Computed values

Crystal; Symmetry; Case; Functional; Remark; Surface energy [J m⁻²]
Al2Ru; Fm-3m, no. 225; (110) slab, 6.1 Å film; optB88-vdW; doubtful: it includes the strain energy of another functional's geometry; 1.55
In3P2As; Imm2; (100) surface, 6.3 Å film; r2SCAN+D4; doubtful: it includes the strain energy of another functional's geometry; 0.80